Calculated properties

| compound | space group | case | functional | calculated minimum direct band gap [eV] |
|---|---|---|---|---|
| InAl2P3 | P3m1, No. 156 | under 8 GPa | GGA-PBEsol | 2.110 |
| ScInGaAlO6 | R3 | +3% biaxial strain in the (0001) plane, other dimensions held | GLLB-SC | 4.982 |